A two-dimensional structure of CdF2 (+3.2% uniaxial strain along a shortest lattice vector) was studied in HSEsol, where its electron affinity equals 4.54 eV.

Within HSE06@PBE, a sheet of Hf2TeSeS2 (+1% biaxial strain in its plane) is found to have an electron affinity of 4.50 eV.

A two-dimensional structure of BrFN2Ti2 (+1% biaxial strain in its plane) was studied in RPBE (remark: doubtful), where its electron affinity equals 5.77 eV.

A two-dimensional structure of Cl3I3PbTi (-0.8% biaxial strain in its plane) was studied in HSEsol, where its electron affinity equals 4.79 eV.